Computed values

skutterudite CoAs3 (space group Im-3); DFT (r2SCAN); formation energy -0.3 eV/atom
SnHfCdSrO₆ (space group R3, No. 146); hybrid DFT (HSE06); calculated least direct gap 4.09 eV; density 7.57 g/cm³; energy above competing phases 44 meV/atom
CsGeIBr₂ (space group Cmcm, No. 63); r²SCAN+rVV10; volume 37 Å³/atom
RbHClF (space group Cm, No. 8); DFT (r2SCAN); electronic permittivity 1.97; lowest optical vibration at Γ 77 cm⁻¹; highest vibration at Γ, with the longitudinal shift 2798 cm⁻¹; mean frequency of the polar vibrations 104 cm⁻¹